| formula | space group | case | theory | result |
|---|---|---|---|---|
| Pb3WO5BrCl | Cmcm | -1% biaxial strain in the (010) plane | PBE | computed minimum direct band gap 2.668 eV |
| GaAlPSb | Pmm2 | - | LDA | compression modulus 71 GPa |
| monoclinic cobalt hafnium zirconium silicide (Co$_6$HfZr$_2$Si$_6$) | C2/m | +3% biaxial strain in the (100) plane | SevenNet-l3i5 (machine-learned potential) | V/N 13.9 Å3/atom |
| orthorhombic SnGe$_3$O$_8$ | Cmmm | - | revPBE+D3(BJ) | computed VBM–CBM gap 1.05 eV |
| zinc nickel bromide (Zn$_3$NiBr$_8$) | - | free-standing 2D crystal | HSE06 | ionization energy 7.72 eV |
| cubic SrCaHfZrO$_6$ | F$\bar{4}$3m | - | PBEsol | formation energy from the elements -3.35 eV/atom |
| In2GaAlS6 | P-6m2 | at 2 GPa | PBEsol | unit-cell edge length a 3.917 Å; lattice parameter c 15.19 Å; density 4.268 g/cc; mean distance to the closest neighbouring atom 2.410 Å; shortest Ga–X distance (X in the first shell) 2.262 Å; maximum distance from Ga to its first-shell neighbors 2.477 Å |
| Mg2AsCl | P3m1 | -1.2% biaxial strain in the (0001) plane | MACE-MPA-0+D3(BJ) (machine-learned potential) | strain energy E$_s$ 2.204 meV/atom; mean in-plane normal stress in the tension-positive convention -1.321 GPa |